Simulation summary

orthorhombic MgZn₂Se₃ (magnesium zinc selenide) in Cmc2₁ was studied in r²SCAN, where its formation energy equals -1.0 eV/atom.
Within SCAN, rhombohedral intermetallic Ba₂MgRh in R3m is found to have a formation energy of -0.2 eV/atom.
GaAlSeS in P3m1 was studied in DD-r2SCANH, where its calculated band gap equals 2.4 eV.
Within LC-ωPBE, tetragonal MgCu₂HfTe₄ (magnesium copper hafnium telluride) in I4̄2m (-2% (001) biaxial strain) is found to have a calculated smallest direct gap of 6.218 eV.